DFT results

trigonal ScZr<sub>3</sub>Sn<sub>2</sub>C<sub>2</sub> (space group #156) by PBEsol + spin-orbit coupling → λ<sub>e</sub>-ph 0.30, proportion of the total e-ph coupling strength λ carried by the three lowest-lying branches 26 %, superconducting transition temperature 0.00 K, superconducting Tc from anisotropic theory 0.00 K, γ (with electron-phonon mass enhancement) 9.0 mJ/(K² mol of formula units), total density of states at E<sub>F</sub> (spin up + spin down) 0.37 per eV per atom
tetragonal TiTe<sub>4</sub> (space group #124) by r2SCAN → λ<sub>e</sub>-ph 0.28, proportion of the total e-ph coupling strength λ carried by the three lowest-lying branches 28 %, superconducting transition temperature 0.00 K, superconducting Tc from anisotropic theory 0.00 K, γ (with electron-phonon mass enhancement) 4.7 mJ/(K² mol of formula units), total density of states at E<sub>F</sub> (spin up + spin down) 0.31 per eV per atom